MgZnTe2 (space group P-4m2), face: (0 0 1); r2SCAN meta-GGA; area-weighted mean surface energy from the Wulff construction: 0.34 J/m2; Wulff area fraction of the main facet family: 62 %; Wulff shape flatness: 1.04; elongation ratio of the Wulff shape: 1; sphericity of the Wulff shape: 0.91; formation energy E_f of 5 nm NPs: -0.708 eV/atom
NiTi2O5 (space group Cmcm); r²SCAN+U; area-weighted mean surface energy from the Wulff construction: 0.873 J/m2; Wulff area fraction of the main facet family: 47 %; Wulff shape flatness: 1.15; elongation ratio of the Wulff shape: 1.08; sphericity of the Wulff shape: 0.86; formation energy E_f of 5 nm NPs: -2.669 eV/atom